Calculated properties

At the r²SCAN+rVV10 level, the reaction Zr(NH2)2* + F* + NH3(g) → Zr(NH2)3* + HF(g) at a top Zr atom (originally bonded to 6 F) on β-ZrF4 (100) surface (surface area of 1.54 nm² per cell) (remark: not checked against measurements; a state may be metastable) shows a reaction energy of the ligand's uptake of 1.02 eV.
According to PBE0-D3(BJ)//ωB97X-D3(BJ), the gas-phase reaction between SiH3N(CH3)2 and CH3 yielding SiH2N(CH3)2 and CH4 by abstraction has a reaction enthalpy at 298 K of -74.1 kJ/mol.
According to r2SCAN meta-GGA, a Zn atom (bonded to 3 O; to 4 O without the defect; 2.47 Å from the defect) at an O vacancy (charge +2; the missing O was bonded to 1 In and 3 Zn; nearest metals Zn at 2.0 Å, Zn at 2.2 Å, Zn at 2.5 Å, In at 2.6 Å and Zn at 3.4 Å) in amorphous In-Zn oxide (In:Zn = 1:1) (remark: not checked against measurements; a learned potential made the glass; without the cell's charged background, about 0.2 eV higher per unit of positive charge; with the core hole its sign may differ) has an initial-state Zn 1s binding-energy shift (relative to its element's mean in the defect-free film) of 0.98 eV and an initial-state Zn 1s binding-energy shift (relative to the same atom without the defect) of 1.08 eV.
According to r2SCAN meta-GGA, an O atom (bonded to 1 In and 2 Ga; 3.16 Å from the defect) at an O vacancy holding one H (charge -1; as H on metal; the missing O was bonded to 2 In and 1 Ga; nearest metals Ga at 1.5 Å, In at 2.0 Å, In at 2.4 Å, Ga at 3.0 Å and Ga at 3.4 Å) in amorphous ternary oxide containing indium and gallium in a mole ratio of 1 to 2 (remark: not checked against measurements; a learned potential made the glass; metals trap two of the electrons, and in HSE06 such forms are almost never as stable as charge +1; without the cell's charged background, about 0.2 eV higher per unit of positive charge; with the core hole its sign may differ) has an initial-state O 1s binding-energy shift (relative to its element's mean in the defect-free film) of 0.15 eV and an initial-state O 1s binding-energy shift (relative to the same atom without the defect) of -0.34 eV.
At the HSE06 hybrid DFT level, silicon-doped tetragonal ZrO2 (P42/nmc) at 12.5% cation substitution, dopants stacked in consecutive adjacent cation planes normal to the polar structure's b axis (no applied stress or strain, modeled with a Zr28Si4O64 cell) (remark: not checked against measurements) shows a calculated band gap (counting any defect levels) of 5.57 eV.
According to r²SCAN on HSE06 geometries, substitutional Os on the Ga site in monoclinic GaInO4Zn (P2/m) (Ga and Zn ordered in rows, charge +3, spin 1, about Cs symmetry, nucleus: O with 1 Os at 1.89 Å and 3 In at 2.30 to 2.39 Å, 1.89 Å from the atom with the most spin) has a quadrupole coupling eQVzz/h of ¹⁷O of -3.60 MHz and a net spin on the atom (in its Voronoi cell) of 0.179 electrons.
At the r2SCAN meta-GGA level, an O atom (bonded to 1 In and 2 Ga; 3.87 Å from the defect) at interstitial H (charge +1; as a hydroxyl; nearest metals Zn at 2.4 Å, In at 2.6 Å, In at 2.6 Å, Ga at 2.9 Å and Ga at 3.0 Å) in amorphous multicomponent oxide with In, Ga and Zn cations in a mole ratio of 1:2:1 (remark: such values missed their lab check; a learned potential made the glass) shows a quadrupole coupling C_Q of ¹⁷O of 5.26 MHz and a field-gradient asymmetry η of 0.39.
According to ωB97X-D3(BJ), gaseous MoI5⁺ (triplet, rearranged, cation of: molybdenum pentaiodide) (remark: a ground state's spin is unsure) has a shortest Mo-I distance of 2.459 Å.
At the r²SCAN+rVV10//rev-vdW-DF2 level, an adlayer of acac on Sc/Si-terminated ScSi(010) (axes c < a < b) (1.6 nm² cell, acac: acetylacetonate) (remark: not checked against measurements) shows a mean formation energy per adsorbate (0.6 per nm², against CH4(g), H2O(g) and H2(g)) of 2.74 eV, a mean formation energy per adsorbate (2.5 per nm², against CH4(g), H2O(g) and H2(g)) of 2.63 eV and a mean formation energy per adsorbate (3.1 per nm², against CH4(g), H2O(g) and H2(g)) of 2.77 eV.
According to CCSD(T)//PBE0-D3(BJ), the gas-phase reaction GeHEt3 → GeHEt2 + Et has a bond dissociation enthalpy at 298 K of 321.4 kJ/mol.
At the PBE0-D3(BJ)/SMD//B3LYP-D4 with 12 explicit outer waters level, the complexation equilibrium [Co(H2O)6]²⁺ + H3SiO4⁻ ⇌ [Co(H3SiO4)(H2O)5]⁺ + H2O in water (ligand, in any protonation state: silicate) (remark: the same calculation in ωB97M-V/SMD missed its lab check; the method's mean absolute error on like measurements is 2.2 log units) shows a log10 of the binding constant at 25 °C of 3.5.
At the r²SCAN+rVV10 level, monoclinic P21/c ZrO2 with 6.25% cation-site Er doping and 1.56% of O sites vacant for charge compensation (epitaxially strained to the (001) plane of the polar phase at -2% biaxial strain, in its own lowest-energy orientation, single Zr30Er2O63 SQS) shows an effective coordination number of Er of 6.8, a mean bond length of Er of 2.240 Å, an effective coordination number of Zr of 6.5, a mean bond length of Zr of 2.119 Å, an effective coordination number of O of 3.4 and a mean bond length of O of 2.124 Å.
According to RPBE//r²SCAN+rVV10, the reaction Hf(SCH3)3* + F* → Hf vacancy + HfF(SCH3)3(g) at a top Hf atom (originally bonded to 6 F) on HfF4(100) (1.52 nm² cell) (remark: not checked against measurements; a state may be metastable) has a desorption energy of the etch product of 0.31 eV.
At the r²SCAN+rVV10 level, a double O substitution at adjacent upper and lower S sites of an isolated 2H-MoS2 monolayer (remark: not checked against measurements) shows a formation energy when neutral (from O2 gas and α-S) of -2.84 eV.
According to HSE06 on r²SCAN+rVV10 geometries, antipolar orthorhombic Pbca Hf0.75Zr0.25O2 with 4.69% uncompensated O vacancies on the O sites (zero stress, one Hf24Zr8O61 special quasirandom structure (SQS)) (remark: not checked against measurements) has a calculated band gap (counting any defect levels) of 1.84 eV.
At the PBE0-D3(BJ)//ωB97X-D3(BJ) level, e + MoOS → S + MoO+ + 2e (dissociative ionization, gas phase) (remark: not checked against measurements; a ground state's spin is unsure) shows a thermochemical threshold energy at 0 K of 12.31 eV.
According to ωB97M-V//r²SCAN+rVV10, the reaction O-H* + HfCp(NMe2)3 → O-Hf(NMe2)3* + CpH (HfCp(NMe2)3 = (cyclopentadienyl)tris(dimethylamido)hafnium) on non-crystalline HfO2 with 6.7 surface OH groups per square nanometer (A = 1.19 nm² per cell) (remark: not checked against measurements; one patch of a glass that a learned potential made) has a reaction energy (from the separated reactants to the separated products, with the surface annealed) of -0.68 eV.
At the B2GP-PLYP-D3(BJ)//ωB97X-D3(BJ) level, the gas-phase dissociative ionization e⁻ + Si(OH)(OEt) → Si(OEt)⁺ + OH + 2 e⁻ (remark: not checked against measurements) shows a thermochemical threshold energy at 0 K of 11.30 eV.
At the RPBE ΔSCF on r²SCAN+rVV10 geometries level, a surface Ti atom (bonded to 5 N, and to N of the adsorbate; 0.2 Å above the adsorbate-free surface's top heavy atom) beside the adsorbed product of the step Hf(NEtMe)4 → Hf(NEtMe)3* + NEtMe* on clean (100) surface of TiN (0.86 nm⁻² coverage) (remark: its lab check passed, but had no case like this; its calibration, in a metal, may not carry over; the product may have lower forms) shows a core-level Ti 2p3/2 binding energy (from the Fermi level, calibrated to one measured line) of 455.19 eV.
At the r²SCAN+rVV10//rev-vdW-DF2 level, CHOH* → CH* + OH* on Ir(111) (remark: the same calculation in rev-vdW-DF2 missed its lab check) shows an activation barrier from the adsorbed reactant of 0.56 eV.
At the LAK on r²SCAN geometries level, Hf-doped ZnO (P63mc, 6.25% of Zn sites substituted, 2.6×10²¹ cm⁻³) (periodic dopants in charge state q = 0, undoped lattice parameters from r2SCAN, w/o SOC) (remark: not checked against measurements) shows a dopant scattering potential for electrons (rms matrix element times cell volume, between states 0.60 Å⁻¹ apart and 1.05 eV from the band edge) of 26 eV Å³.
According to r²SCAN+rVV10, SiH2Cl2 on hydroxylated bixbyite In2O3(111) with 3.4 bridging OH per nm² (0.56 intact molecules per nm²) (remark: a bond of the surface opens) has a shortest bond from adsorbate Cl to surface In of 2.55 Å, a shortest bond from adsorbate Si to surface O of 1.64 Å, a shortest hydrogen bond (O-H···Cl, from the surface's H to the acceptor) of 2.05 Å, a largest change in Si-Cl bond length on adsorption of 0.367 Å and a largest change in Si-H bond length on adsorption of -0.007 Å.
At the HSE06 on r²SCAN geometries level, a Zn atom (neighbours O at 1.95, 1.98 and 2.01 Å; nearest metal Zn at 2.88 Å; 1.91 Å from the defect) with the most spin in its sphere at an O vacancy (charge +1; the missing O was bonded to 4 Zn; nearest metals Zn at 1.9 Å, Zn at 2.1 Å, Zn at 2.3 Å, Zn at 2.4 Å and Zn at 3.4 Å) in amorphous ternary oxide containing indium and zinc in a mole ratio of 1 to 3 (remark: a learned potential made the glass; the structure isn't a minimum in HSE06; it may ionize in a larger cell; this form is never the stable one in HSE06) shows a net s spin on the atom (in its PAW sphere) of 0.063 electrons, a net p spin on the atom (in its PAW sphere) of 0.050 electrons and a net d spin on the atom (in its PAW sphere) of -0.002 electrons.
At the r²SCAN+rVV10//rev-vdW-DF2 level, dmpd adsorbed on Ru(0001) (dmpd: 2,4-dimethylpentadienyl) (remark: the same calculation in rev-vdW-DF2 missed its lab check) shows a formation energy (against CH4(g) and H2(g)) of 4.30 eV.
According to RPBE on r²SCAN geometries, Co on Al's site in Al3Sc (Pm-3m) (rich limits set by the pure elements or spontaneous vacancies, ignoring other compounds) (remark: not checked against measurements) has a solution energy (Al-rich, Co from bulk Co) of 0.04 eV and a solution energy (Sc-rich, Co from bulk Co) of -0.54 eV.
At the rev-vdW-DF2//r²SCAN+rVV10 level, the etch step *WCl5 + *Cl → WCl6(g) (the W is an adatom, and takes Cl from the terrace) on W(110) with 3.5 Cl per nm² on its terrace (1.13 nm² cell) (remark: not checked against measurements) shows a reaction energy (to the separated products) of 6.92 eV.
According to rev-vdW-DF2, Ni(dmap)2 adsorbed on Ni/Si-terminated NiSi(111) precovered with 2.6 Si per nm² (1.54 nm² cell, dmap: 1-dimethylamino-2-propoxide) (remark: this method missed its lab check on clean surfaces) has an adsorption energy (negative if bound) of -1.84 eV.
According to r2SCAN meta-GGA, substitutional Cu on the Zr site in cubic NZr (Fm-3m) has a Bader charge of Cu of 0.61 e, a magnetic moment of Cu of 0.0 μB, a relaxation volume of -1.4 Å³ and a shortest Cu-N distance of 2.10 Å.
At the r²SCAN+rVV10 level, tetragonal (P42/nmc) HfO2 with Y on 12.5% of the cation sites and compensating vacancies on 3.12% of the O sites, with the dopants clustered on neighbouring sites (no applied stress or strain, modeled with a Hf28Y4O62 cell) shows a mean Bader charge of Y of 2.24 e, a mean Bader charge of Hf of 2.73 e and a mean Bader charge of O of -1.38 e.
According to PBEsol (partly with r²SCAN force constants) + T-matrix and Boltzmann transport, substitutional Sn on the Si site in β-N4Si3 (uncharged defects, mean over crystal directions) (remark: the same calculation in r2SCAN missed its lab check; may not be converged in the phonon mesh; rough, as it's largely extrapolated to long waves; this method makes the pure crystal's conductivity far too high) has a lattice thermal conductivity at 300 K (1e21 defects/cm³) of 19.7 W/(m K).
At the r²SCAN+rVV10 level, Al0.75Sc0.25N in the layered hexagonal phase constrained flat, with anion-site O at 6.25% and compensating cation vacancies at 2.08% of cation sites (zero stress, one Al35Sc12N45O3 special quasirandom structure (SQS)) (remark: not checked against measurements) shows an energy relative to the wurtzite phase of 119.4 meV per formula unit.
According to ωB97X-D3(BJ), gaseous AlH(nPr) (name: hydrido(propyl)aluminium) has a zero-point energy of 2.696 eV.